Q: What does PET-OMat-S (machine-learned potential) give for Ge3Sc2Se3Te3 in R3m (remark: doubtful: it includes the strain energy of another functional's geometry)?
A: The formation energy from the elements is -0.67 eV/atom.

Q: What does DFT-r2SCAN give for cubic CuFe3 in Pm-3m (remark: doubtful: this method may have relaxed the cell to another structure than the given one)?
A: The formation energy from the elements is 0.12 eV/atom.

Task: estimate the PET-OMat-S (machine-learned potential) result for trigonal Sn4VS4Se6 in P3m1 (remark: doubtful: it includes the strain energy of another functional's geometry).
Answer: formation energy from the elements -0.37 eV/atom

Task: estimate the DFT-PBEsol result for YHfPt2 in P4/mmm.
Answer: formation energy from the elements -1.09 eV/atom

Q: What does DFT-HSE06 give for rhombohedral AlB6N7 in R3?
A: The formation energy from the elements is -1.25 eV/atom.

Task: estimate the SevenNet-0 (machine-learned potential) result for rhombohedral Ni12LaB6 in R-3m.
Answer: formation energy from the elements -0.43 eV/atom

Q: What does revTPSS give for orthorhombic TiBaP2 in Cmcm (remark: doubtful: it includes the strain energy of another functional's geometry)?
A: The formation energy from the elements is -1.05 eV/atom.

Task: estimate the DFT (LDA) result for monoclinic Sr2CuWO6 (strontium copper tungstate) in C2/m (remark: doubtful: it includes the strain energy of another functional's geometry).
Answer: formation energy from the elements -2.71 eV/atom

Task: estimate the r2SCAN+D3(BJ) result for orthorhombic C4H6N2Te2Ge in Pmmn.
Answer: formation energy from the elements 0.10 eV/atom

Q: What does MACE-MPA-0 (machine-learned potential) give for rhombohedral RuW4Nb2Ta in R-3m?
A: The formation energy from the elements is 0.00 eV/atom.

Q: What does DFT-r2SCAN give for orthorhombic CuNiW in Cmmm?
A: The formation energy from the elements is 0.30 eV/atom.

Q: What does PET-OMAD-S (machine-learned potential) give for Sc3Ga2Al3P8 in Cmm2?
A: The formation energy from the elements is -0.62 eV/atom.